DFT results

1. Pd₃AgCu₂ [P3̄m1]: GGA-PBEsol lowest zone-center optical phonon frequency (negative if imaginary) 51.59 cm⁻¹, ρ_ph(300 K) in the ab plane 2.928 μΩ·cm, ρ_c (phonon-limited, 300 K) 3.089 μΩ·cm, electron-phonon coupling strength λ 0.120, electronic MFP λ_e (T = 300 K) 33.14 nm
2. Na₂HgGeSe₄ [I4̄2m]: AM05 formation energy from the elements -0.7 eV per atom